| formula | space group | system | theory | remark | average electron effective mass [m_e] |
|---|---|---|---|---|---|
| Ge8Sn4SeSTe10 | Cm, monoclinic | - | HISS | doubtful: the cells may differ in a second way, such as a distortion that only some of them made, so their differences needn't come from the stated change | 0.15 |
| Pd2Ge2S4TeSe | Cm, monoclinic | - | DFT-LDA | - | 0.33 |
| ordered InP0.6As0.4 | C2, monoclinic | - | r2SCAN meta-GGA | - | 0.05 |
| CaMgMo2O8 | P422, tetragonal | - | DFT-LDA | - | 1.71 |
| Cu2HgSiS4 | I-42m, tetragonal | - | r2SCAN meta-GGA | - | 0.18 |
| NaLiCO3 (lithium sodium carbonate) | P63/mmc, hexagonal | - | DFT (PBEsol) | - | 0.74 |
| Cs2HgSnTe4 | I-42m | - | DFT (PBEsol) | - | 0.29 |
| K2AuIBr4 | C2/m, monoclinic | - | HSE06 hybrid DFT | - | 0.20 |
| ScNaNbVO7 | P1, triclinic | - | LDA+U | doubtful | 3.01 |
| Sb2OSSe | C2/m, monoclinic | - | r²SCAN+D3(BJ) | - | 0.30 |
| BiInTeS2 | Pm, monoclinic | - | HSE06+D3(BJ) | - | 0.27 |
| SnSi2GeSe8 | C2, monoclinic | - | r2SCAN meta-GGA | - | 0.79 |
| BaAl2S4 (barium thioaluminate) | P4/nbm, tetragonal | - | r2SCAN meta-GGA | - | 0.63 |
| Ga4Al2PSb2As3 | P1, triclinic | - | DFT (PBEsol) | - | 0.07 |
| SnBiSe | P3m1, trigonal | - | HSE06 hybrid DFT | doubtful: the gap is so narrow that the bands may be inverted | 0.16 |
| Pb8Se3TeS4 | Pm, monoclinic | - | r2SCAN meta-GGA | doubtful | 0.18 |
| ordered In0.5Ga0.5F3 | R-3, rhombohedral | - | r²SCAN+D3(BJ)-ATM | - | 0.51 |
| Li4Sr2AsPH2 | Amm2 | - | vdW-DF-cx | - | 0.77 |
| K2MgGeSe4 | I-42m, tetragonal | - | TM | - | 0.58 |
| Mg3SSe2 | Cc, monoclinic | - | r2SCAN meta-GGA | - | 0.23 |
| TaNb3N4O4 | Cm, monoclinic | - | mBJ | - | 1.56 |
| CoSb2O3Br2 | P-1, triclinic | - | rVV10 | not the ground state; doubtful | 3.35 |
| In5Ga3Te4Se4 | Cm, monoclinic | two-dimensional crystal, layer count 2 | HSE12s | - | 0.29 |
| Ge2TeSSe2 | P21, monoclinic | - | r²SCAN+D3(BJ) | - | 0.52 |